DFT results

Crystal & System & Method & Remark & Result \\
\hline
Si–Si bond scission by HF$_2$⁻ in water for the silicon model cluster Si(OH)$_3$–SiH$_3$ & 2 additional explicit H₂O, etchant at 1 mol L⁻¹, associative reaction path & PBE0-D3(BJ)/SMD//B3LYP-D4 & this method missed its lab check & activation free energy at 25 °C (largest rise from the reactants or any earlier minimum) 54.3 kJ/mol; decadic logarithm of the Eyring–Polanyi rate per bond in s⁻¹ at 25 °C with etchant at 1 mol dm⁻³ 3.3 \\
gas-phase dissociative ionization e⁻ + Mo(NtBu)2(NH2)2 → Mo(NtBu)2(NH2)⁺ + NH2 + 2 e⁻ & - & B2GP-PLYP-D3(BJ)//ωB97X-D3(BJ) & not checked against measurements & 0 K thermochemical threshold energy 10.01 eV \\
W at the Σ13 (31-40)[0001] symmetric tilt grain boundary in hcp Ru & one solute atom per 0.83 nm² & r²SCAN & only its sign was checked against measurements; the host has moments that may be an artifact & Rice-Wang change in work of separation per solute atom, solute at its most stable site on either fracture surface (negative if embrittling) 0.00 eV; ΔW$_{sep}$ (solute at its lowest-energy fracture-surface site) 0.00 J/m2 \\
the gas-phase dissociative electron attachment e⁻ + ZnHF → ZnH⁻ + F & - & B2GP-PLYP-D3(BJ)//ωB97X-D3(BJ) & not checked against measurements & 0 K thermochemical threshold energy 4.74 eV \\
glassy InGaZnO$_4$ & O atom (bonded to 3 In and 1 Ga; 3.10 Å from the defect) at interstitial H (charge -1; as H on metal; nearest metals Ga at 1.8 Å, In at 2.0 Å, Ga at 2.9 Å, In at 2.9 Å and In at 3.0 Å) & r²SCAN & not checked against measurements; a learned potential made the glass; usually not the lowest form at this charge; without the cell's charged background, about 0.2 eV higher per unit of positive charge; with the core hole its sign may differ & O 1s XPS binding energy shift (initial-state approximation) referenced to the mean of all O sites in the defect-free film 0.10 eV; O 1s BE shift (initial state only, same atom, defective minus pristine) -0.13 eV \\
La,Ta co-doped antipolar orthorhombic Pbca ZrO$_2$ with 6.25% La and 6.25% Ta on the cation sites & no applied stress, one SQS realization with cell contents Zr$_{28}$La$_2$Ta$_2$O$_{64}$ & LDA & not checked against measurements & minimum pseudocubic lattice parameter 5.023 Å; length of the middle pseudocubic axis 5.062 Å; longest cell edge in the pseudocubic setting 5.224 Å \\
gas-phase reaction Al(NMe2)2(OH) → Al(NMe2)(OH) + NMe2 & - & ωB97M(2)//PBE0-D3(BJ) & not checked against measurements & ΔH$_{diss}$(298 K) of the bond 380.5 kJ/mol \\
amorphous WO$_3$ with an OH density of 4.1 nm⁻², as a model of native W oxide & reaction O-H* + Ru(EtCp)2 → O-Ru(EtCp)* + EtCpH (Ru(EtCp)2 = bis(ethylcyclopentadienyl)ruthenium) at a full inhibitor layer of bis(dimethylamino)dimethylsilane (bound by SiMe2(NMe2)2 + 2 H* → SiC4H13N* + C2H7N; 2.0 per nm²), less one molecule per cell,, 1.46 nm² surface unit cell, gas-phase pressure of 10 Pa & transition-state theory on rev-vdW-DF2//r2SCAN+rVV10 & not checked against measurements; from a constrained structure, not a true saddle; one patch of a glass that a learned potential made; with estimated vibrations & base-10 logarithm of the per-site net rate in s⁻¹ at 150 °C, assuming no competing reactions -13.7; base-10 logarithm of the per-site net rate in s⁻¹ at 250 °C, assuming no competing reactions -11.3; base-10 logarithm of the per-site net rate in s⁻¹ at 350 °C, assuming no competing reactions -9.7 \\